1. Al4HfNbC5 [R3m]: revTPSS density of states within about 0.4 eV of the Fermi energy 0.199 states/eV per atom
2. trigonal Hf₃Mo₃CN₅ [P3m1]: DFT-PBEsol density of states within about 0.4 eV of the Fermi energy 0.495 states/eV per atom